{"formula": "Ru6Pt", "sg": "R-3m", "case": "(11-20) surface, 4.0 Å film", "xc": "HSE06", "remark": "doubtful", "density of states within about 0.2 eV of the Fermi level [states/eV per atom]": 0.734}
{"formula": "InAl3N4", "sg": "Cmmm", "case": "neutral Al-on-In antisite, 32-atom cell", "xc": "ωB97X", "theoretical widest gap near the Fermi level [eV]": 9.419, "theoretical gap between filled and empty levels [eV]": 9.419}
{"formula": "Mo2VO6", "sg": "P4_2/mnm", "case": "(001) face, 16.6 Å thin film", "xc": "BEEF-vdW", "remark": "doubtful: the cell's symmetry or starting geometry may have kept it from a lower structure", "density of states within about 0.2 eV of the Fermi level [states/eV per atom]": 0.512, "spin polarisation near the Fermi level [%]": 34.81, "largest spin moment on one atom [μB]": 1.405}
{"formula": "PbCdSTe", "sg": "R3m", "case": "(11-20) surface, 4.2 Å film", "xc": "HSE06@PBE", "theoretical smallest direct gap [eV]": 2.858}
{"formula": "ZnV2O4", "sg": "R3m", "case": "neutral oxygen monovacancy (site 2 of 4), calculated in a cell of 28 atoms", "xc": "HSE06", "theoretical gap between filled and empty levels [eV]": 1.526, "net spin moment of the cell [μB]": 16, "largest spin moment on one atom [μB]": 1.925}
{"formula": "TaNbWMo", "sg": "F-43m", "case": "(110) face, 9.1 Å thin film", "xc": "PBEsol", "density of states within about 0.2 eV of the Fermi level [states/eV per atom]": 0.883}
{"formula": "Mg2PtSn", "sg": "P63/mmc", "case": "(0001) surface, 16.9 Å film", "xc": "LDA", "work function [eV]": 2.97}
{"formula": "Hf3Zr2CN4", "sg": "C2/m", "case": "tungsten substituting for zirconium, on 1 of 6 sublattice sites", "xc": "r2SCAN", "density of states within about 0.4 eV of the Fermi level [states/eV per atom]": 0.301}
{"formula": "ScPd6Sb", "sg": "P4/mmm", "case": "neutral Sb-on-Sc antisite, 32-atom cell, from the pure elements", "xc": "r2SCAN", "formation energy [eV]": 2.01}
{"formula": "Ca2Pt2Ge", "sg": "Fdd2", "case": "neutral Pt vacancy, 30-atom cell, from the pure elements", "xc": "r2SCAN", "formation energy [eV]": 2.16}
{"formula": "Ti4SnTe8", "sg": "I-4m2", "xc": "PBEsol+DMFT", "largest lasting moment of a d shell in the paramagnet [μB]": 0.535, "largest instantaneous moment of a d shell [μB]": 1.661}
{"formula": "Na2BaSiSe4", "sg": "I-42m", "xc": "PBEsol", "elastic constant C44 [GPa]": 11.50}
{"formula": "monoclinic indium vanadate", "sg": "C2/m", "case": "copper substituting for indium (site 1 of 2), on 1 of 4 sublattice sites", "xc": "DD-r2SCANH", "remark": "doubtful", "theoretical widest gap near the Fermi level [eV]": 2.945}
{"formula": "MgYGe", "sg": "I4/mmm", "case": "(001) face, 22.7 Å thin film", "xc": "HSE06", "remark": "doubtful: it includes the strain energy of another functional's geometry", "surface energy [J/m²]": 0.91}
{"formula": "KCdSbCl6", "sg": "P312", "case": "(11-20) face, 6.8 Å thin film", "xc": "N12", "electron affinity [eV]": 3.41}
{"formula": "Hf3Pd5", "sg": "P4/mmm", "case": "(110) face, 9.6 Å thin film", "xc": "HSE06", "work function [eV]": 4.10}
{"formula": "AgCu5", "sg": "Cmmm", "case": "(100) face, 10.9 Å thin film", "xc": "r2SCAN", "density of states within about 0.2 eV of the Fermi level [states/eV per atom]": 0.287}
{"formula": "MnIr5", "sg": "Cmmm", "case": "(010) face, 17.0 Å thin film", "xc": "PBEsol", "mean distance to the nearest neighbour [Å]": 2.619, "distance between the film's outermost nuclei [Å]": 14.92, "shortest distance between two atoms [Å]": 2.559}
{"formula": "Ti3SiO8", "sg": "Pm", "case": "Hf substituting for Ti (site 3 of 3), 1 in 6", "xc": "PBEsol", "substitution energy [eV]": -0.75}
{"formula": "HfPdAu2", "sg": "Pmmn", "case": "(001) face, 20.0 Å thin film", "xc": "MS0", "work function [eV]": 4.66}
{"formula": "B20 iron monosilicide", "case": "tin substituting for iron, on 1 of 16 sublattice sites", "xc": "PBEsol+SOC", "net spin moment of the cell [μB]": 2.038, "largest spin moment on one atom [μB]": 0.447, "largest orbital moment on one atom, in size [μB]": 0.009}
{"formula": "AgSnCl3", "sg": "R-3", "case": "(0001) face, 12.0 Å thin film", "xc": "HSE12s", "remark": "doubtful: it includes the strain energy of another functional's geometry", "surface energy [J/m²]": 0.02}
{"formula": "TiTaC", "sg": "P3m1", "xc": "WC", "density of states within about 0.2 eV of the Fermi level [states/eV per atom]": 0.987, "mean Fermi velocity [10⁵ m/s]": 2.661}
{"formula": "Ga5AlP6", "sg": "Pmm2", "case": "nitrogen substituting for phosphorus (site 1 of 4), on 1 of 12 sublattice sites", "xc": "SevenNet-0 (machine-learned potential)", "substitution energy [eV]": 0.69}
{"formula": "MgMnVP2O8F2", "sg": "P-1", "case": "neutral oxygen monovacancy (site 4 of 4), calculated in a cell of 30 atoms", "xc": "r2SCAN+rVV10", "net spin moment of the cell [μB]": 12, "largest spin moment on one atom [μB]": 3.975}
{"formula": "Sr2MgZn", "case": "film with its surfaces parallel to the (110) planes, thickness t ≈ 14 Å (ordered-cell indices), Ag substitution at the outermost Zn sites", "xc": "r2SCAN", "work function [eV]": 2.66}
{"formula": "ScNiSi3", "sg": "Cmmm", "xc": "PBEsol", "volume [Å³ per atom]": 14.9}
{"formula": "AgInSiSe4", "sg": "I-4", "xc": "r2SCAN+rVV10", "remark": "doubtful: it includes the strain energy of another functional's geometry", "formation energy [eV per atom]": -0.52}
{"formula": "RhNi4Cu4", "sg": "I4/mmm", "xc": "WC", "remark": "doubtful: it includes the strain energy of another functional's geometry", "formation energy [eV per atom]": 0.07}
{"formula": "SrTaIr", "sg": "P4/nmm", "case": "neutral Ta vacancy, 24-atom cell", "xc": "OFR2", "density of states within about 0.4 eV of the Fermi level [states/eV per atom]": 0.802}
{"formula": "tetragonal dichromium boride", "case": "fluorine substituting for boron, on 1 of 8 sublattice sites", "xc": "r2SCAN", "lattice constant a [Å]": 5.128, "lattice constant c [Å]": 4.297, "mean distance from the doped site to its 10 nearest neighbours [Å]": 2.280, "change in volume per atom [%]": 1.971}
{"formula": "Ru8GeSi7", "sg": "P4/mmm", "case": "neutral ruthenium monovacancy (next to 8 Si), calculated in a cell of 32 atoms", "xc": "LAK", "density of states within about 0.4 eV of the Fermi level [states/eV per atom]": 0.230}